Calculated properties

Q: What does r2SCAN+D3(BJ) give for Mo2SSe2Te (P3m1) (ordering with P3m1 symmetry, 27% of pairs unlike)?
A: The energy relative to the P3m1 order with 31% unlike pairs is -2.630 meV/atom.